Computed values

1. Au2Nb (#191), point defect Cd_Au, 1 out of 18: r²SCAN ΔE_sub 0.59 eV